First-principles data

## magnesium boron nitride (Mg3BN3) (P6_3/m, no. 176)
r2SCAN results
orientationally averaged effective hole mass (harmonic average): 1.912 m_e
relative energy E_rel (reference: P63/mmc structure): 23.88 meV/atom

## ZnYCdCa (P4mm, no. 99)
r2SCAN results
crystal density: 5.062 g/cm3
mean distance to the closest neighbouring atom: 3.138 Å
cell parameter a: 3.687 Å
c: 7.402 Å
⟨d⟩ from the Cd site to its 14 NNs: 3.442 Å

## Cs2RbOCl (P4/mbm, no. 127)
r2SCAN results
reflectance (589 nm): 8.085 %
n(589 nm): 1.793
extinction coefficient at 589 nm: 0.050
n(193 nm): 1.922
extinction coefficient at 193 nm: 0.466

## SnAl2ZnAs4 (I-42m, no. 121)
HSE06 results
V/N: 24.2 Å³ per atom

## ordered Ga0.4Al0.6Bi (I-4m2, no. 119)
r2SCAN results
ΔHf: -0.01 eV per atom

## Rb4HClBr2 (P2/m)
r2SCAN results
V/N: 37.1 Å³ per atom

## ordered Al0.5Ga0.5N (R3m, no. 160), +0.8% biaxial strain in the (0001) plane
r2SCAN results
cell parameter a: 3.160 Å
c: 30.64 Å
crystal density: 4.689 g/cm3
mean distance to the closest neighbouring atom: 1.913 Å
d_min(N–first shell): 1.885 Å
largest N–ligand distance in the first coordination shell: 1.961 Å

## In (Cmcm)
r2SCAN results
remark: doubtful
average electron speed at the Fermi level: 13.68 10⁵ m/s
relative energy E_rel (reference: I4/mmm structure): 9.85 meV/atom